Calculated properties

rhombohedral InAlO3 (R3m, no. 160) was studied in GGA-PBEsol, where its lowest Γ-point phonon frequency excluding acoustic modes (imaginary reported as negative) equals 179.3 1/cm, its average κL at 300 K equals 26.69 W m-1 K-1, its basal-plane (⊥ c) lattice thermal conductivity at T = 300 K equals 28.76 W m-1 K-1, its c-axis κ_lat at 300 K equals 22.55 W m-1 K-1, its direction-averaged lattice contribution to the thermal conductivity at 300 K with every element isotopically pure equals 26.73 W m-1 K-1 and its direction-averaged optical dielectric constant equals 4.011.